Calculated properties

## K2PbZrSe4 (space group P2/m), Cl substituting for Se (6-fold site), 1 in 16
SOGGA results
remark: doubtful: it includes the strain energy of another functional's geometry
substitutional energy: -0.5 eV

## Hg3ZnTe4 (space group I-42m), Cd substituting for Hg (site 1 of 2), 1 in 12
SCAN results
remark: doubtful: it includes the strain energy of another functional's geometry
substitutional energy: -0.6 eV

## Ag2SnSe2Te (space group Cm), Te-site P, 1 of 6 replaced
SevenNet-l3i5 (machine-learned potential) results
substitutional energy: 0.6 eV

## RbKBrI (space group P4/mmm), Se substituting for I, 1 in 8
r2SCAN results
substitutional energy: 2.4 eV

## CoGaGe (space group P4/nmm), Co-site Au, 1 of 8 replaced
MACE-MPA-0 (machine-learned potential) results
substitutional energy: 1.4 eV

## CaTi2O4 (space group Cmcm), Ti-site Zr, 1 of 12 replaced
HSE06 results
remark: doubtful: it includes the strain energy of another functional's geometry
substitutional energy: -0.1 eV

## Al6Ge5 (space group R-3c), Pd substituting for Al, 1 in 24
MACE-MPA-0 (machine-learned potential) results
substitutional energy: -0.7 eV

## Ca2ZnN2 (space group I4/mmm), Zn-site Cu, 1 of 5 replaced
MACE-MPA-0 (machine-learned potential) results
substitutional energy: 0.5 eV

## Al3PAsSb (space group C2221), Al-site Sn (next to 2 P and 2 Sb), 1 of 12 replaced
r2SCAN results
substitutional energy: 1.8 eV

## Mg3Ir3ZnGa2 (space group P-62m), Ir-site Ag, 1 of 9 replaced
r2SCAN results
substitutional energy: 1.1 eV

## ScHfZr6 (space group P-6m2), Zr-site W (site 1 of 2), 1 of 18 replaced
PBEsol results
substitutional energy: 1.2 eV

## YLuO3 (space group Cm), Lu-site Ba (site 2 of 3), 1 of 6 replaced
PET-OMat-S (machine-learned potential) results
substitutional energy: 4.9 eV

## AlBNP (space group R3m), Cd substituting for Al, 1 in 13
HSE06+D3(BJ) results
remark: doubtful: it includes the strain energy of another functional's geometry
substitutional energy: 3.7 eV

## Ti3SiN2 (space group P63/mmc), Si-site Sn, 1 of 8 replaced
PET-OMAD-S (machine-learned potential) results
substitutional energy: 1.0 eV

## Ga6P4AsSb (space group Pm), As-site Te, 1 of 4 replaced
PET-OMat-S (machine-learned potential) results
substitutional energy: 0.4 eV

## Li7TaO6 (space group R3), Na substituting for Li (site 2 of 3), 1 in 14
LDA results
remark: doubtful: it includes the strain energy of another functional's geometry
substitutional energy: 1.4 eV